First-principles data

Crystal; Space group; Method; Remark; Formation enthalpy [eV per atom]
PbSiGe16C2; Pm; OFR2; doubtful: it includes the strain energy of another functional's geometry; 0.31
SrSn2Ge2; P-3m1; PET-MAD-S 1.6 (machine-learned potential); -; -0.26
ScAuSnS2Se; Cmcm; PET-MAD-S 1.6 (machine-learned potential); -; -1.03
PdAuNiSn2; P3m1; DFT-LDA; doubtful: it includes the strain energy of another functional's geometry; -0.25
BaGaAlTe4; P4/nbm; PET-OMat-S (machine-learned potential); -; -0.85
Sr2Ir2Sn; C2/c; r2SCAN+SOC; doubtful: it includes the strain energy of another functional's geometry; -0.54
Cs2AuAs; Cmcm; DFT-LDA; -; -0.54
Cu3Al4; R3m; HSE06 hybrid DFT; doubtful: it includes the strain energy of another functional's geometry; -0.05